{"compound": "Ge2SSe", "space_group": "P3m1", "system": "Bi substituting for Se, 1 in 9", "method": "rVV10", "substitutional energy [eV]": 1.5}